rev-vdW-DF2 with HSE06 band edges run on calcium difluoride (Fm-3m, cubic), silicon atom occupying a calcium lattice site (Si_Ca), atoms exchanged with reservoirs of the pure elements (remark: not checked against measurements) finished: formation energy ΔE_f with the Fermi level at the center of the bandgap = 4.82 eV, energetically most favorable charge state, Fermi level halfway between VBM and CBM = 2 e